Compound, Theory, 5p orbital population per Cs atom (occupied states), Barycentre of the filled part of the Cs 5p band referenced to the valence band edge E_v [eV], 4d orbital population per Ag atom (occupied states), Barycentre of the filled part of the Ag 4d band referenced to the valence band edge E_v [eV], 5s orbital population per In atom (occupied states), Barycentre of the filled part of the In 5s band referenced to the valence band edge E_v [eV]
cubic double perovskite InAgCs2Br6, r2SCAN+rVV10, 6.0, -7.10, 9.9, -2.43, 0.9, -6.25